DFT results

- monoclinic Zr<sub>3</sub>Po<sub>3</sub>Cl<sub>14</sub> (P2): HSE06+D3 V/N 28.5 Å³ per atom
- tetragonal Ni<sub>2</sub>Mg<sub>2</sub>LiSb<sub>2</sub> (I-42d): DFT-r2SCAN net magnetization 0.00 Bohr magnetons per atom